Computed values

Task: estimate the DFT (PBE) result for the neutral Te vacancy (site 3 of 5) in triclinic Bi2Sb2Te5Se [P1, triclinic] (30-site supercell).
Answer: mean outward displacement of first-shell atoms from the defect site -0.083 Å and largest displacement of a host atom 0.384 Å

Q: What does DFT (PBE) give for a neutral N vacancy (site 3 of 4) in W5MoN6 [Pmm2] (24-atom cell)?
A: The mean outward displacement of first-shell atoms from the defect site is -0.051 Å and the largest displacement of a host atom is 0.134 Å.

Q: What does DFT (PBE) give for neutral P on the N site in trigonal Al2NP [P3m1, trigonal] (72-site supercell)?
A: The mean outward displacement of first-shell atoms from the defect site is 0.314 Å and the largest displacement of a host atom is 0.320 Å.

Task: estimate the PBE+D3(BJ) result for the neutral Mo vacancy (site 2 of 2) in hexagonal TiMo3S8 [P-6m2, hexagonal] (36-site supercell).
Answer: mean outward displacement of first-shell atoms from the defect site 0.049 Å and largest displacement of a host atom 0.073 Å

Task: estimate the DFT (PBEsol) result for a neutral Al vacancy (next to 3 Ag and 9 Al) in AgAl6 [C2/m] (28-atom cell).
Answer: mean outward displacement of first-shell atoms from the defect site -0.056 Å and largest displacement of a host atom 0.107 Å

Task: estimate the DFT (PBEsol) result for a neutral Al-on-V antisite in VAl [P-6m2] (36-atom cell).
Answer: mean outward displacement of first-shell atoms from the defect site 0.015 Å and largest displacement of a host atom 0.057 Å

Q: What does DFT (PBEsol) give for a neutral O vacancy (site 2 of 3) in Cd3Zn2O5 [R-3m] (30-atom cell)?
A: The mean outward displacement of first-shell atoms from the defect site is -0.006 Å and the largest displacement of a host atom is 0.122 Å.

Q: What does DFT (PBEsol) give for neutral Si on the Ti site in orthorhombic ordered Hf0.5Ti0.5Si2 [Amm2, orthorhombic] (30-site supercell)?
A: The mean outward displacement of first-shell atoms from the defect site is -0.001 Å and the largest displacement of a host atom is 0.068 Å.

Task: estimate the DFT (PBEsol) result for a neutral In vacancy in BaInBO3F2 [P-62c] (48-atom cell).
Answer: mean outward displacement of first-shell atoms from the defect site 0.175 Å and largest displacement of a host atom 0.274 Å

Q: What does DFT (r2SCAN) give for the neutral Si vacancy in cubic Si4GeC3 [P-43m, cubic] (32-site supercell)?
A: The mean outward displacement of first-shell atoms from the defect site is -0.427 Å and the largest displacement of a host atom is 1.726 Å.

Q: What does DFT (PBEsol) give for a neutral Sc vacancy in Sc2InGaN4 [R-3m] (32-atom cell)?
A: The mean outward displacement of first-shell atoms from the defect site is 0.117 Å and the largest displacement of a host atom is 0.128 Å.

Q: What does DFT (PBE) give for the neutral O vacancy (4-fold site) in rhombohedral InGaAl2O6 [R3, rhombohedral] (40-site supercell)?
A: The mean outward displacement of first-shell atoms from the defect site is -0.053 Å and the largest displacement of a host atom is 0.533 Å.